| Formula | Space group | Case | Functional | Remark | Result |
|---|---|---|---|---|---|
| fluorinated α-Al2O3(0001), with 15.3 F per nm² | - | ligand transfer F* + AlH(CH3)2 → H* + AlF(CH3)2, which hands H to a top Al atom (originally bonded to 3 O and 3 F), 1.37 nm² cell | r²SCAN+rVV10 | - | change in zero-point energy from the adsorbed state to the transition state 0.03 eV; zero-point correction to the apparent activation barrier, measured from the separated reactants 0.08 eV; zero-point energy change upon adsorption prior to reaction 0.05 eV; ΔE_ZPE for the reaction, from isolated reactants to isolated products 0.06 eV |
| a-InGaZnO (In:Ga:Zn = 2:1:2) | - | In atom (bonded to 5 O; 2.86 Å from the defect) at interstitial H (charge -1; as a hydroxyl; nearest metals Zn at 2.4 Å, In at 2.5 Å, Zn at 2.7 Å, In at 2.9 Å and In at 3.0 Å) | r²SCAN | not checked against measurements; a learned potential made the glass; it may ionize in a larger cell; metals trap two of the electrons, and in HSE06 such forms are almost never as stable as charge +1; without the cell's charged background, about 0.2 eV higher per unit of positive charge; with the core hole its sign may differ | In 1s binding energy shift without final-state effects, relative to the In average in the defect-free film 0.10 eV; In 1s binding energy shift without final-state effects, relative to the same atom in the absence of the defect 0.26 eV |
| H at an interstitial site in amorphous In-Hf oxide (In:Hf = 5:1 at. ratio) | - | -1 charge, hydroxyl H on an O linked to In at 2.18, 2.26, 2.35 Å, next O at 1.6 Å from H | r²SCAN | a learned potential made the glass; this method's wavenumbers just missed their lab check | harmonic O–H bond-stretching wavenumber 2793 cm-1; O-H bond length 1.013 Å; QB(H) 0.62 e |
| cation-codoped polar orthorhombic ZrO2 containing Ca (3.12% of cation sites) and W (3.12% of cation sites) | - | zero stress, one Zr30CaWO64 SQS supercell, coherent switching path through the t-phase | r²SCAN+rVV10 | not checked against measurements | polarisation switching barrier 34.7 meV per formula unit; energy difference between the reversed and initial states at fixed dopant positions -3.8 meV per formula unit; c-axis spontaneous polarization, half the polarization change on switching 52.9 μC/cm2 |
| antipolar orthorhombic (Pbca) Hf0.5Zr0.5O2 with Ba on 3.12% of the cation sites and compensating vacancies on 1.56% of the O sites | - | clamped to the polar phase's (001) plane at 0% biaxial strain, in its own lowest orientation, one quasi-random Zr16Hf15BaO63 cell | GGA-PBEsol | not checked against measurements | relative energy (polar Pca2_1 film = 0) -13.4 meV per formula unit |
| monoclinic ZrO2 | P21/c | Ga on Zr's site, charge +1, spin 1, about C1 symmetry, nucleus: O with 2 Zr at 2.06 to 2.11 Å and 1 O at 2.32 Å, 3.04 Å from the atom with the most spin | HSE | a lower, rearranged state exists | net p-electron spin within the atom's projector augmented-wave sphere 0.581 electrons |
| reaction Al(C2H5)3* → Al(C2H5)2* + C2H5* on Al-terminated θ-CuAl2(001) precovered with 3.3 (Cp) per nm² | - | surface cell area 1.83 nm² | RPBE//rev-vdW-DF2 | the surface itself rearranges; the layer rearranges into a higher form than its reference, and a lower one may exist; the search may have missed a lower arrangement of the layer; the barrier may be far too high, as the top wasn't joined to the reactant; getting through the layer probably has a higher barrier; no saddle, as the path falls straight to the products | energy of the highest point on the proposed path relative to the gas-phase reactant 2.71 eV |
| h-BN | P63/mmc | B on N's site next to Mg on B's site, at the measured lattice, charge +2, spin 1/2, about Cs symmetry, nucleus: B with 3 N at 1.53 to 1.62 Å, part of the defect and with the most spin | DD-PBE0 on HSE06 geometries | the sign means little, as η is near 1 | e²qQ/h for ¹¹B -0.78 MHz |
| amorphous gallium zinc oxide with an atomic Ga:Zn ratio of 5:1 | - | O atom (bonded to 3 Ga and 1 Zn at 1.87 to 2.18 Å), quenched sample no. 5, free of defects | LAK on r²SCAN geometries | such values missed their lab check; a learned potential made the glass | oxygen-17 quadrupolar coupling C_Q -2.75 MHz |
| slab model of the orthorhombic Pca21 Hf0.5Zr0.5O2 (101) surface (free-standing, 8 cation layers) | - | polar along c, Hf and Zr ordered in alternate layers, after adsorption of 3 NH3 on each face of the 37 Å² cell | LDA on r²SCAN+rVV10 geometries | not checked against measurements; it may have no barrier to the lower form; some molecules are loosely bound and turn easily; sensitive to the arrangement of H; only metastable | vacuum level offset ΔE_vac (positive polar face minus negative polar face) -0.94 eV |
| bixbyite In2O3 | Ia-3 | Mo_In-N_O complex, charge +1, spin 1/2, on the In site with 6 O at a mean 2.19 Å, about C1 symmetry, nucleus: In with 6 O at 2.12 to 2.27 Å, 3.37 Å from the atom with the most spin | PBEsol on HSE06 geometries | not a gapped ground state in this method | CQ(¹¹⁵In) 112 MHz; site spin magnetisation (Voronoi-cell integration) 0.012 electrons |
| wurtzite AlN with Ga on 8.33% of the cation sites and Y on 8.33% of the cation sites | - | stress-free, one quasi-random Al40Ga4Y4N48 cell, uniform polarization reversal through the layered hexagonal structure | GGA-PBEsol | - | c-axis spontaneous polarization, half the polarization change on switching 127.2 μC/cm2 |
| wurtzite GaN | P63mc | Cd on Ga's site next to F on N's site, charge 0, spin 1/2, about C1 symmetry, nucleus: Cd with 3 N at 2.15 to 2.18 Å and 1 F at 2.36 Å, part of the defect, 3.13 Å from the atom with the most spin | HSE | this charge is never the stable one; the isotropic part lacks core polarization | smallest-magnitude eigenvalue of the ¹¹¹Cd hyperfine tensor A -563 MHz; second-largest-magnitude principal value of the ¹¹¹Cd hyperfine tensor -567 MHz; largest-magnitude eigenvalue of the ¹¹¹Cd hyperfine tensor A -672 MHz |
| amorphous GeSe | - | reaction Ge-Se + HF → Ge-F + H-Se of one molecule with one Ge-Se bond, at one 2.55 Å bond picked for a low transition state, with the attacked Ge bonded to 2 Se, and the leaving Se to 2 Ge at an angle of 107° to the bond, at the transition state | r²SCAN+rVV10 | a learned potential made the glass; the attacked bond doesn't fully break | imaginary frequency ωi of the unstable mode in an otherwise rigid glass 378 cm-1; r(Ge_attacked–Se_leaving) 2.70 Å; r(Ge_attacked–F_molecule) 2.23 Å; d(F_molecule–H_transferred) 1.25 Å; distance d(Se–H) between the leaving and transferred atoms 1.66 Å |
| reaction SiH2Cl2* → SiHCl2* + H* on Si-terminated MnP-type RhSi(011) (axes b < a < c) precovered with 12.6 Si per nm² | - | surface cell area 1.58 nm² | RPBE//rev-vdW-DF2 | the search may have missed a lower arrangement of the layer; it binds differently on the clean surface | transition-state destabilisation relative to the clean surface, both energies referenced to the gas (positive = less stable) 0.58 eV |
| threefold-coordinated Ge atom bonded to three Si atoms near the interface of strain-relaxed Si0.75Ge0.25(001) with SiO2 | - | 0.5 Å into the Si0.75Ge0.25 from interface 2, total charge 0, reaction: Ge• + HCl → Ge-Cl + H | LC-ωPBE | one path at one site in one model; not checked against measurements | reaction energy referenced to isolated reactants, with the products fully separated 1.32 eV |